Simulation summary

Formula  Space group  System  Theory  Remark  E_surf [J m⁻²]
HfMoSi  Pnma  (010) surface plane, 6.9 Å thick  MACE-MPA-0 (machine-learned potential)  -  2.55
CdGePAs  R3m  (11-20) surface plane, 6.1 Å thick  DFT-PBE  doubtful: it includes the strain energy of another functional's geometry  0.28